{"compound": "Y6CrGe2S14", "space_group": "P1", "method": "r2SCAN meta-GGA", "electron mass (at 25° from a) [m_e]": 4.9, "electron mass (at 8° from [110]) [m_e]": 7.3, "electron mass (at 5° from the normal to the ab plane) [m_e]": 32}
{"compound": "Rb2ScGaBr6", "space_group": "R-3, rhombohedral", "method": "r²SCAN+rVV10", "electron mass (in the ab plane) [m_e]": 1.9, "electron mass (along c) [m_e]": 2.4}
{"compound": "C12H9ClN4O6", "space_group": "P2_1, monoclinic", "method": "r²SCAN+rVV10", "electron mass (along b) [m_e]": 6.0, "electron mass (at 5° from the normal to the ab plane) [m_e]": 10, "electron mass (at 5° from a) [m_e]": 32}
{"compound": "Tm(SeO3)Cl", "space_group": "Pnma, orthorhombic", "method": "r2SCAN meta-GGA", "electron mass (along b) [m_e]": 1.7, "electron mass (along a) [m_e]": 9.1, "electron mass (along c) [m_e]": 10}